Computed values

When a surface Ni atom (bonded to 4 Si, and to 2 C of the adsorbate; 0.2 Å above the adsorbate-free surface's top heavy atom) beside intact adsorbed aniline on bare (010) surface of NiSi (space group Pnma, b < a and b < c) (coverage 0.89 × 10¹⁴ cm⁻²) is calculated with RPBE ΔSCF on r2SCAN+rVV10 geometries (remark: its lab check passed, but had no case like this; the thin slab distorts; the surface is metastable, as it has a lower form), the Ni 2p3/2 BE shift from the substrate signal is -0.55 eV.